{"formula": "monoclinic zirconia", "case": "Re at the Zr position, net magnetization 2 μB (q = -1), 1 μB (q = -2), metastable geometry for q = -1", "xc": "DFT-r2SCAN", "remark": "one charge is never the lowest (negative U); the spin is unsure; such barriers missed their lab check, and real ones can be far lower", "classical capture barrier from the configuration-coordinate curves (electron capture at charge -1) [eV]": 0.13}
{"formula": "β-Si3N4", "sg": "P63/m", "case": "Sb on Si's site, net spin 1 μB at charge 0 and 0 μB at charge -1, in a metastable form at charge -1", "xc": "DFT-HSE06", "remark": "one charge is never the lowest (negative U); such barriers missed their lab check, and real ones can be far lower", "classical capture barrier from the configuration-coordinate curves (electron capture at charge 0) [eV]": 0.35, "Marcus capture barrier (electron capture at charge 0) [eV]": 0.23, "classical capture barrier from the configuration-coordinate curves (hole capture at charge -1) [eV]": 2.16, "Marcus capture barrier (hole capture at charge -1) [eV]": 1.32}
{"formula": "corundum (alumina)", "case": "Au in an interstitial position, total magnetic moment 1 μB for q = +2 and 0 μB for q = +1", "xc": "DFT-HSE06", "remark": "the same atoms are lower as another defect; it has rearranged away from the named sites; from an extrapolated curve; such barriers missed their lab check, and real ones can be far lower", "classical capture barrier from the configuration-coordinate curves (hole capture at charge +1) [eV]": 0.76}
{"formula": "4H-SiC", "sg": "P63mc", "case": "B on C's site, on the quasi-cubic site of C, net spin 2 μB at charge +1 and 1 μB at charge 0", "xc": "HISS", "remark": "the carrier changes its orbital on the way; such barriers missed their lab check, and real ones can be far lower", "classical capture barrier from the configuration-coordinate curves (hole capture at charge 0) [eV]": 0.02, "Marcus capture barrier (hole capture at charge 0) [eV]": 0.02}
{"formula": "monoclinic hafnium oxide", "sg": "P21/c", "case": "Ag at the Hf position, total magnetic moment 0 μB for q = -1 and 1 μB for q = -2", "xc": "DFT-HSE06", "remark": "the host also self-traps holes; such barriers missed their lab check, and real ones can be far lower", "classical capture barrier from the configuration-coordinate curves (hole capture at charge -2) [eV]": 0.27, "Marcus capture barrier (hole capture at charge -2) [eV]": 0.17}
{"formula": "alpha-quartz silica", "case": "P at the O position, net magnetization 1 μB (q = +4), 0 μB (q = +3), metastable geometry for q = +3", "xc": "DFT-HSE06", "remark": "it has rearranged away from the named sites; one charge is never the lowest (negative U); a lower electronic state was found; an unsure charge correction; such barriers missed their lab check, and real ones can be far lower", "classical capture barrier from the configuration-coordinate curves (hole capture at charge +3) [eV]": 1.01, "Marcus capture barrier (hole capture at charge +3) [eV]": 0.95}
{"formula": "diamond cubic silicon", "sg": "Fd-3m", "case": "substitutional Cu impurity, total magnetic moment 0 μB for q = -1 and 1 μB for q = -2", "xc": "DFT-HSE06", "remark": "the spin is unsure; such barriers missed their lab check, and real ones can be far lower", "classical capture barrier from the configuration-coordinate curves (electron capture at charge -1) [eV]": 0.01, "Marcus capture barrier (electron capture at charge -1) [eV]": 0.01, "Marcus capture barrier (hole capture at charge -2) [eV]": 1.67}
{"formula": "monoclinic IGZO (InGaZnO4)", "sg": "P2/m", "case": "Ga vacancy, no cation disorder, net spin moment 0 μB in charge state -1 and 1 μB in charge state -2, charge state -1 being a metastable configuration", "xc": "DFT-r2SCAN", "remark": "one charge is never the lowest (negative U); the same atoms are lower as another defect; a lower electronic state was found; less sure for a partly filled level; from an extrapolated curve; such barriers missed their lab check, and real ones can be far lower", "classical capture barrier from the configuration-coordinate curves (hole capture at charge -2) [eV]": 0.01}